V_O defect in amorphous InGaZnO₄ generated with a cooling rate of 270 K/ps (168-atom sample no. 4) was studied in HISS (remark: a learned potential made the glass; not checked against measurements; corrected for the glass's own relaxation), where its long-range migration barrier from the deepest site (charge +2) equals 1.83 eV.